Calculated properties

crystal & method & shortest adsorbate-to-substrate B–W bond distance [angstrom] & shortest adsorbate-to-substrate O–W bond distance [angstrom] & d_B–O of the adsorbed species [angstrom] \\
\hline
BO adsorbed on the W(110) surface & rev-vdW-DF2 & 2.11 & 2.24 & 1.34 \\